Simulation summary

formula & space group & system & method & remark & result \\
\hline
Na$_{4}$Ag$_{2}$SbBi & Amm2, No. 38 & - & LDA & - & formation energy -0.30 eV per atom \\
Pt$_{2}$Cu$_{5}$ & C2/c, No. 15 & - & HSE06 & doubtful: it includes the strain energy of another functional's geometry & formation energy -0.14 eV per atom \\
TaPt$_{2}$ (001) & Immm, No. 71 & 12.7 Å film & BLYP & doubtful: it includes the strain energy of another functional's geometry & surface energy 1.38 J/m² \\
La$_{2}$YO$_{3}$ & P$\bar{3}$m1, No. 164 & - & SevenNet-0 (machine-learned potential) & - & bulk modulus 120 GPa \\